arsenic(III) chloride (P2_12_12_1, no. 19) by HSE06+D3 -> E_f -0.83 eV atom⁻¹